PET-OMat-S (machine-learned potential) gives a S-for-N substitution (next to 3 Mg and 2 Sn) in MgSnN2 (P-6m2) (1 out of 16) a substitution energy of -0.3 eV.